Relaxed structures from a DFT study of the aqueous oxidation of the Si-Ge bond of SiH(GeH3)(OH)-GeH3 (a cluster model of SiGe) by H2SO5; 3 further explicit waters, its parts already together, multistep oxidation

They can include metastable forms and fragments. Learned potentials proposed many of the starting structures.

The reactants' complex (2 Ge, 16 H, 9 O, 1 S and 1 Si atoms, singlet), relaxed in B3LYP-D4 in a continuum of water:
29
pbc="F F F"
O -1.749 0.009 1.187
Si -0.623 0.467 2.342
Ge 0.3 -1.442 3.456
Ge 1.1 1.84 1.393
O 2.08 -1.164 -1.272
O 0.932 -1.29 -0.415
S -0.096 -2.455 -0.994
O -0.538 -1.981 -2.304
O 0.643 -3.692 -1.046
O -1.113 -2.378 0.043
O 1.544 1.269 -2.374
O -0.942 0.588 -2.765
O -2.34 1.575 -0.934
H -1.591 -0.857 0.741
H -1.385 1.293 3.315
H 1.27 -2.216 2.543
H 1.086 -0.972 4.699
H -0.807 -2.411 3.922
H 0.573 2.612 0.163
H 1.578 2.88 2.431
H 2.329 1.023 0.95
H 1.92 -0.276 -1.694
H -3.288 1.501 -1.122
H -1.545 0.999 -2.002
H 1.665 1.991 -1.733
H 0 0.938 -2.646
H -0.875 -0.401 -2.606
H 2.055 1.522 -3.161
H -2.181 1.029 -0.119

The products' complex (2 Ge, 16 H, 9 O, 1 S and 1 Si atoms, singlet), relaxed in B3LYP-D4 in a continuum of water:
29
pbc="F F F"
O -0.864 -0.376 1.326
Si 0.562 0.248 1.916
Ge 1.763 -1.429 3.113
Ge 2.054 2.365 0.016
O 1.496 0.719 0.637
O 1.885 -1.253 -1.069
S 0.544 -1.527 -1.878
O -0.466 -1.923 -0.876
O 0.188 -0.275 -2.544
O 0.895 -2.602 -2.781
O -3.203 -1.466 -1.199
O -1.33 1.883 -1.802
O -2.771 0.779 -0.042
H -0.763 -1.051 0.608
H 0.167 1.426 2.723
H 3.116 -0.879 3.609
H 0.963 -1.926 4.335
H 2.038 -2.635 2.191
H 2.48 2.073 -1.423
H 0.834 3.288 0.129
H 3.211 2.782 0.931
H 1.779 -0.472 -0.44
H -3.06 -0.083 -0.528
H -2.21 1.302 -0.747
H -2.26 -1.745 -1.216
H -0.766 2.583 -1.436
H -0.72 1.145 -2.045
H -3.474 -1.403 -2.129
H -2.087 0.45 0.623

An intermediate (2 Ge, 16 H, 9 O, 1 S and 1 Si atoms, singlet), relaxed in B3LYP-D4 in a continuum of water:
29
pbc="F F F"
O -3.136 -0.478 0.818
Si -1.298 -0.497 0.411
Ge -0.833 1.803 0.9
Ge -1.613 -1.177 -1.862
O 0.886 -0.863 0.183
O 1.535 -0.068 -0.824
S 2.614 -1.01 -1.703
O 3.608 -1.459 -0.737
O 1.838 -2.086 -2.277
O 3.068 0.011 -2.623
O 4.595 0.118 1.327
O 2.095 -0.173 2.283
O -4.555 1.118 -0.547
H -3.399 -0.443 1.755
H -1.024 -1.5 1.458
H -2.149 2.605 0.854
H -0.226 1.939 2.312
H 0.151 2.406 -0.116
H -3.102 -0.991 -2.218
H -0.768 -0.322 -2.819
H -1.242 -2.661 -2.038
H 1.397 -0.589 1.06
H -4.505 0.823 -1.472
H 4.813 1.012 1.023
H 4.373 -0.383 0.512
H 3.034 0.023 2.017
H 1.719 0.673 2.576
H -4.132 1.993 -0.538
H -3.742 0.175 0.285

An intermediate (2 Ge, 16 H, 9 O, 1 S and 1 Si atoms, singlet), relaxed in B3LYP-D4 in a continuum of water:
29
pbc="F F F"
O 2.455 -2.212 -0.187
Si 0.68 -0.559 -0.304
Ge -0.583 -2.364 -1.241
Ge 1.006 -0.466 2.067
O -0.472 0.792 -0.263
O -0.917 1.123 -1.616
S -2.572 1.248 -1.652
O -3.103 0.002 -1.152
O -2.744 1.505 -3.064
O -2.896 2.386 -0.786
O 1.679 -4.272 1.425
O -1.418 4.482 -0.429
O 0.47 3.228 0.492
H 3.27 -1.827 0.169
H 1.729 0.016 -1.172
H -1.753 -2.723 -0.303
H -1.165 -1.979 -2.615
H 0.282 -3.624 -1.43
H 0.224 0.704 2.699
H 0.513 -1.776 2.714
H 2.501 -0.293 2.402
H 0.516 3.297 1.46
H 1.234 -3.837 2.171
H 2.384 -4.799 1.833
H 2.248 -2.98 0.404
H -2.05 3.725 -0.658
H -0.534 3.984 -0.001
H 0.18 2.299 0.299
H -1.165 4.919 -1.262
